SmScGe (I4/mmm) / DFT (PBEsol) / density of states within about 0.2 eV of the Fermi energy: 4.168 states/eV per atom / spin polarization around the Fermi energy: 91.29 % / max. atomic spin moment ms: 5.654 μB
Bi1 In1 N2 Ti4 (P-6m2, #187) / N12 / density of states within about 0.2 eV of the Fermi energy: 0.682 states/eV per atom
La2 Ni2 Sn1 (P4/mbm, #127), (100) face, 7.5 Å film / DFT (PBEsol) (remark: doubtful) / density of states within about 0.2 eV of the Fermi energy: 0.743 states/eV per atom
BaZnSn2 (Cmcm), (001) surface, 9.5 Å film / HSE12s / density of states within about 0.2 eV of the Fermi energy: 0.401 states/eV per atom
Ta3NbMo2 (P4/mmm) / SG4 / density of states within about 0.2 eV of the Fermi energy: 0.961 states/eV per atom
TiSi2-type titanium digermanide, (010) face, 10.7 Å film / r2SCAN+rVV10 / density of states within about 0.2 eV of the Fermi energy: 0.462 states/eV per atom
O4 W1 Zr1 (I4_1/amd, #141), (110) face, 3.5 Å film / MS0 / density of states within about 0.2 eV of the Fermi energy: 0.632 states/eV per atom
ZrTi4Co (P4/mmm) / HSEsol / density of states within about 0.2 eV of the Fermi energy: 0.694 states/eV per atom / spin polarization around the Fermi energy: -2.03 % / max. atomic spin moment ms: 1.559 μB
Ag1 Al1 La1 Y1 (P4mm, #99) / DFT (PBEsol) / density of states within about 0.2 eV of the Fermi energy: 0.743 states/eV per atom / average Fermi velocity: 3.075 10⁵ m/s / arithmetic mean of the Voigt and Reuss shear moduli: 26.99 GPa / Hill Young's modulus EH: 70.63 GPa / second-order elastic constant C11: 80.43 GPa / second-order elastic constant C12: 43.98 GPa
In3 Zr5, (110)-cut slab, about 8 Å thick ({101} on the underlying tetragonal axes), with Ga for the outermost In / HSE12 / density of states within about 0.2 eV of the Fermi energy: 0.794 states/eV per atom
Au4 Y1 (C2/m, #12) / HISS / density of states within about 0.2 eV of the Fermi energy: 0.224 states/eV per atom
Fe4 Ni1 Pt1 (Pmmm, #47), (110) face, 4.2 Å film / HSE12s / density of states within about 0.2 eV of the Fermi energy: 0.314 states/eV per atom / max. atomic spin moment ms: 3.531 μB